- tetragonal GeO2, Ge-vacancy-assisted migration of Ge-site W, path: the lowest for long-range travel along one line, charge -2: r²SCAN (remark: not checked against measurements) diffusion barrier at -1.5% volume change under isotropic (hydrostatic) strain 4.795 eV, diffusion barrier at +1.5% volume change under isotropic (hydrostatic) strain 4.448 eV, migration barrier Em (ε_biaxial = -2%, (001) plane) 4.859 eV, migration barrier Em (ε_biaxial = +2%, (001) plane) 4.316 eV, migration energy at -1% strain under uniaxial stress along [100] 4.647 eV, migration energy at +1% strain under uniaxial stress along [100] 4.576 eV